rhombohedral C₅SiN₈ (space group #166)
functional: PET-OMat-S (machine-learned potential)
bulk modulus: 250 GPa

monoclinic SnCSi (space group #8)
functional: PET-OMAD-S (machine-learned potential)
bulk modulus: 105 GPa

cubic CuWO₃ (space group #221)
functional: PBE
bulk modulus: 225 GPa

monoclinic Hg₃Zn₅S₈ (space group #6)
functional: Stillinger-Weber (force field)
bulk modulus: 87 GPa

GaAl3N2P2 (space group Pm)
functional: PET-OMat-S (machine-learned potential)
bulk modulus: 117 GPa

tetragonal TlAlSb₂ (space group #115), in the unit cell of InAlSb₂
functional: PBE
bulk modulus: 45 GPa

GaP, in the unit cell of GaAs
functional: PBEsol
bulk modulus: 47 GPa
lab value: unstrained GaP (zincblende, F-43m): bulk modulus 88.7 GPa

trigonal GaAlN₂ (space group #156)
functional: MACE-MPA-0+D3(BJ) (machine-learned potential)
bulk modulus: 179 GPa

orthorhombic Fe₇Pt (space group #65)
functional: MACE-MPA-0 (machine-learned potential)
bulk modulus: 200 GPa

rhombohedral Cd₄HgSe₅ (space group #160)
functional: PET-OMat-S (machine-learned potential)
bulk modulus: 44 GPa

rhombohedral Rb₂Cs₂PCl (space group #166)
functional: LDA
bulk modulus: 13 GPa

cubic perovskite BaSnO₃, relaxed from Pm-3m
functional: rigid-ion Morse (force field)
bulk modulus: 154 GPa
lab value: bulk modulus 146 GPa (cubic, ceramic)